Crystal & System & Theory & Lower frequency of the two N modes orthogonal to the reaction coordinate in a rigid host [cm⁻¹] & Vibrational wavenumber of N in the frozen host (upper of two modes normal to the path) [cm⁻¹] \\
\hline
transition-state structure for N diffusing into RuAl(100) (Al termination) & N at 1.4 at./nm², between its strongest binding sites on the surface and within 2.15 Å below it & rev-vdW-DF2 & 392 & 717 \\